Calculated properties

homogeneous gas reaction in which NbF5 and AlI3 swap ligands to yield NbF4I and AlFI2
functional: ωB97X-D3(BJ)
r(Nb–F) of the reacting bond in the first reactant: 1.87 angstrom
MBO(Nb–F) for the reacting bond in the first reactant: 0.93
Hirshfeld charge q_Nb in reactant 1: 1.16 e
length of the reacting Al–I bond in the second reactant: 2.43 angstrom
Mayer bond order in reactant 2 of the Al–I bond involved in the reaction: 1.29
q(Al) (Hirshfeld, second reactant): 0.35 e

4H-silicon carbide (P63mc, hexagonal), V_Si-F_i pair, 4H polytype, charge -1, spin 1, on the hexagonal site of Si, about Cs symmetry, nucleus: C with 4 Si at 1.87 to 1.90 Å, 2.89 Å from the atom with the most spin, mean of 2 alike
functional: DD-PBE0 on HSE06 geometries
A_iso(¹³C): 7.34 MHz
¹³C anisotropic hyperfine parameter b (A∥ = a + 2b): 1.49 MHz
net unpaired spin inside the atomic Voronoi polyhedron: 0.027 electrons

Pca2₁ Hf0.5Zr0.5O2 with 6.25% Y on cation sites, compensated by vacancies on 1.56% of O sites, ε_xx = ε_yy = +1% referred to the polar phase's (111) plane, this phase's own lowest-energy orientation, one SQS realization, Hf15Zr15Y2O63
functional: r2SCAN+rVV10
ECN(O): 3.4
average length of bonds to O: 2.146 angstrom

Al3Ni2 (P-3m1, trigonal), aluminum-on-nickel-site plus nickel monovacancy pair
functional: RPBE
remark: the same calculation in r2SCAN missed its lab check on diffusion in compounds; a lower path may exist
activation energy for migration within the ab plane: 2.02 eV
activation enthalpy of diffusion perpendicular to c, ΔH_f + ΔH_m, at stoichiometry and 300 °C: 3.05 eV
activation energy for basal migration, measured from the lowest-lying metastable configuration on the path: 1.86 eV
E_m along c: 2.39 eV
Q∥c (formation plus migration), stoichiometric crystal at 300 °C: 3.43 eV